Computed values

PBEsol gives wurtzite AlN with 16.7% Ca and 16.7% Zr on the cation sublattice ((0001) film, +3% biaxial strain, one Al32Ca8Zr8N48 SQS) (remark: not checked against measurements) a clamped static relative permittivity perpendicular to the c axis of 11.41 and a low-frequency dielectric constant for E ∥ c, clamped cell of 15.59.
PBEsol predicts that wurtzite AlN with Mg on 8.33% of the cation sites and Ti on 8.33% of the cation sites ((0001) film at 0% biaxial strain, one quasi-random Al40Mg4Ti4N48 cell) (remark: not checked against measurements) has a clamped static relative permittivity perpendicular to the c axis of 9.13 and a low-frequency dielectric constant for E ∥ c, clamped cell of 11.77.
PBEsol gives wurtzite GaN with 16.7% Zn and 16.7% Zr on the cation sublattice ((0001) film, 0% biaxial strain, one Ga32Zn8Zr8N48 SQS) (remark: not checked against measurements) a clamped static relative permittivity perpendicular to the c axis of 12.00 and a low-frequency dielectric constant for E ∥ c, clamped cell of 16.06.
PBEsol predicts that In-doped wurtzite AlN with In on 8.33% of cation sites ((0001) film, -3% biaxial strain, one Al44In4N48 SQS) (remark: not checked against measurements) has a clamped static relative permittivity perpendicular to the c axis of 8.16 and a low-frequency dielectric constant for E ∥ c, clamped cell of 9.55.
r2SCAN predicts that In-doped wurtzite AlN with In on 41.7% of cation sites (relaxed lattice parameters and positions (zero stress), one Al28In20N48 SQS, no configurational averaging) has a clamped static relative permittivity perpendicular to the c axis of 9.49 and a low-frequency dielectric constant for E ∥ c, clamped cell of 10.83.
r2SCAN predicts that La-doped wurtzite AlN with La on 16.7% of cation sites ((0001) film, 0% biaxial strain, one Al40La8N48 SQS) (remark: not checked against measurements) has a clamped static relative permittivity perpendicular to the c axis of 11.23 and a low-frequency dielectric constant for E ∥ c, clamped cell of 13.20.
r²SCAN+rVV10 predicts that wurtzite AlN with Ga on 4.17% of the cation sites and Lu on 4.17% of the cation sites (stress-free, one quasi-random Al44Ga2Lu2N48 cell) has a clamped static relative permittivity perpendicular to the c axis of 8.05 and a low-frequency dielectric constant for E ∥ c, clamped cell of 9.51.
PBEsol gives wurtzite GaN with Gd on 33.3% of the cation sites ((0001) film at +3% biaxial strain, one quasi-random Ga32Gd16N48 cell) (remark: not checked against measurements) a clamped static relative permittivity perpendicular to the c axis of 13.66 and a low-frequency dielectric constant for E ∥ c, clamped cell of 18.01.
PBEsol predicts that wurtzite AlN with Mg on 25% of the cation sites and Sn on 25% of the cation sites (stress-free, one quasi-random Al24Mg12Sn12N48 cell) has a clamped static relative permittivity perpendicular to the c axis of 9.91 and a low-frequency dielectric constant for E ∥ c, clamped cell of 11.72.
r²SCAN+rVV10 predicts that wurtzite AlN with Sc on 41.7% of the cation sites ((0001) film at -1% biaxial strain, one quasi-random Al28Sc20N48 cell) (remark: not checked against measurements) has a clamped static relative permittivity perpendicular to the c axis of 9.67 and a low-frequency dielectric constant for E ∥ c, clamped cell of 13.06.
r2SCAN gives wurtzite AlN with Yb on 16.7% of the cation sites (stress-free, one quasi-random Al40Yb8N48 cell) a clamped static relative permittivity perpendicular to the c axis of 8.70 and a low-frequency dielectric constant for E ∥ c, clamped cell of 10.87.
r2SCAN predicts that wurtzite AlN with Mg on 8.33% of the cation sites and Si on 8.33% of the cation sites ((0001) film at -3% biaxial strain, one quasi-random Al40Mg4Si4N48 cell) (remark: not checked against measurements) has a clamped static relative permittivity perpendicular to the c axis of 7.52 and a low-frequency dielectric constant for E ∥ c, clamped cell of 8.87.
LDA gives B-doped wurtzite GaN with B on 16.7% of cation sites ((0001) film, +2% biaxial strain, one Ga40B8N48 SQS) (remark: not checked against measurements) a clamped static relative permittivity perpendicular to the c axis of 11.19 and a low-frequency dielectric constant for E ∥ c, clamped cell of 11.28.
r2SCAN predicts that wurtzite AlN with 12.5% In and 12.5% Y on the cation sublattice (relaxed lattice parameters and positions (zero stress), one Al36In6Y6N48 SQS, no configurational averaging) has a clamped static relative permittivity perpendicular to the c axis of 9.31 and a low-frequency dielectric constant for E ∥ c, clamped cell of 11.44.
r²SCAN+rVV10 gives La-doped wurtzite GaN with La on 33.3% of cation sites ((0001) film, -1% biaxial strain, one Ga32La16N48 SQS) (remark: not checked against measurements) a clamped static relative permittivity perpendicular to the c axis of 17.59 and a low-frequency dielectric constant for E ∥ c, clamped cell of 19.35.
r²SCAN+rVV10 gives wurtzite AlN with Zr on 6.25% of the cation sites and compensating vacancies on 2.08% of the cation sites ((0001) film at -3% biaxial strain, one quasi-random Al44Zr3N48 cell) (remark: not checked against measurements) a clamped static relative permittivity perpendicular to the c axis of 8.05 and a low-frequency dielectric constant for E ∥ c, clamped cell of 10.92.
r2SCAN gives wurtzite AlN with 25% Be and 25% Sn on the cation sublattice (relaxed lattice parameters and positions (zero stress), one Al24Be12Sn12N48 SQS, no configurational averaging) a clamped static relative permittivity perpendicular to the c axis of 10.55 and a low-frequency dielectric constant for E ∥ c, clamped cell of 12.27.
PBEsol predicts that Sc-doped wurtzite GaN with Sc on 8.33% of cation sites ((0001) film, 0% biaxial strain, one Ga44Sc4N48 SQS) (remark: not checked against measurements) has a clamped static relative permittivity perpendicular to the c axis of 10.41 and a low-frequency dielectric constant for E ∥ c, clamped cell of 11.75.
r²SCAN+rVV10 predicts that Gd-doped wurtzite AlN with Gd on 8.33% of cation sites ((0001) film, -1% biaxial strain, one Al44Gd4N48 SQS) (remark: not checked against measurements) has a clamped static relative permittivity perpendicular to the c axis of 8.43 and a low-frequency dielectric constant for E ∥ c, clamped cell of 10.08.
r²SCAN+rVV10 gives wurtzite-phase AlN in which 2.08% of the anions are replaced by carbon and 2.08% by oxygen (fully relaxed Al48CN46O supercell) a clamped static relative permittivity perpendicular to the c axis of 7.75 and a low-frequency dielectric constant for E ∥ c, clamped cell of 9.65.
HSE06 gives Sb-doped wurtzite AlN with Sb on 4.17% of cation sites (relaxed lattice parameters and positions (zero stress), one Al46Sb2N48 SQS, no configurational averaging) a clamped static relative permittivity perpendicular to the c axis of 8.36 and a low-frequency dielectric constant for E ∥ c, clamped cell of 10.60.
r²SCAN+rVV10 predicts that wurtzite AlN with 8.33% Zn and 8.33% Hf on the cation sublattice ((0001) film, +2% biaxial strain, one Al40Zn4Hf4N48 SQS) (remark: not checked against measurements) has a clamped static relative permittivity perpendicular to the c axis of 8.92 and a low-frequency dielectric constant for E ∥ c, clamped cell of 11.96.
HSE06 predicts that Lu-doped wurtzite AlN with Lu on 33.3% of cation sites (relaxed lattice parameters and positions (zero stress), one Al32Lu16N48 SQS, no configurational averaging) has a clamped static relative permittivity perpendicular to the c axis of 9.18 and a low-frequency dielectric constant for E ∥ c, clamped cell of 12.22.
r2SCAN gives wurtzite AlN with Zn on 16.7% of the cation sites and Ti on 16.7% of the cation sites ((0001) film at +1% biaxial strain, one quasi-random Al32Zn8Ti8N48 cell) (remark: not checked against measurements) a clamped static relative permittivity perpendicular to the c axis of 10.15 and a low-frequency dielectric constant for E ∥ c, clamped cell of 12.85.
LDA predicts that wurtzite Zn0.67Mg0.33O:Y with 8.33% cation-site substitution and 4.17% of cation sites vacant for charge compensation (relaxed lattice parameters and positions (zero stress), one Zn26Mg16Y4O48 SQS, no configurational averaging) (remark: not checked against measurements) has a clamped static relative permittivity perpendicular to the c axis of 8.69 and a low-frequency dielectric constant for E ∥ c, clamped cell of 10.62.
LDA predicts that Sc-doped wurtzite AlN with Sc on 33.3% of cation sites (relaxed lattice parameters and positions (zero stress), one Al32Sc16N48 SQS, no configurational averaging) has a clamped static relative permittivity perpendicular to the c axis of 9.78 and a low-frequency dielectric constant for E ∥ c, clamped cell of 13.76.
PBEsol predicts that wurtzite AlN with 4.17% Zn and 4.17% Sn on the cation sublattice (relaxed lattice parameters and positions (zero stress), one Al44Zn2Sn2N48 SQS, no configurational averaging) has a clamped static relative permittivity perpendicular to the c axis of 8.59 and a low-frequency dielectric constant for E ∥ c, clamped cell of 10.18.
PBEsol predicts that Nd-doped wurtzite AlN with Nd on 25% of cation sites (relaxed lattice parameters and positions (zero stress), one Al36Nd12N48 SQS, no configurational averaging) has a clamped static relative permittivity perpendicular to the c axis of 12.06 and a low-frequency dielectric constant for E ∥ c, clamped cell of 14.38.
LDA predicts that Sc-doped wurtzite AlN with Sc on 8.33% of cation sites ((0001) film, -1% biaxial strain, one Al44Sc4N48 SQS) (remark: not checked against measurements) has a clamped static relative permittivity perpendicular to the c axis of 8.37 and a low-frequency dielectric constant for E ∥ c, clamped cell of 10.10.
LDA predicts that La-doped wurtzite GaN with La on 16.7% of cation sites (relaxed lattice parameters and positions (zero stress), one Ga40La8N48 SQS, no configurational averaging) (remark: not checked against measurements) has a clamped static relative permittivity perpendicular to the c axis of 13.08 and a low-frequency dielectric constant for E ∥ c, clamped cell of 14.87.
LDA gives Y-doped wurtzite Al0.67Sc0.33N with Y on 4.17% of cation sites (relaxed lattice parameters and positions (zero stress), one Al30Sc16Y2N48 SQS, no configurational averaging) a clamped static relative permittivity perpendicular to the c axis of 10.13 and a low-frequency dielectric constant for E ∥ c, clamped cell of 14.53.
r2SCAN gives wurtzite GaN with 8.33% Zn and 8.33% Si on the cation sublattice ((0001) film, 0% biaxial strain, one Ga40Zn4Si4N48 SQS) (remark: not checked against measurements) a clamped static relative permittivity perpendicular to the c axis of 9.87 and a low-frequency dielectric constant for E ∥ c, clamped cell of 10.99.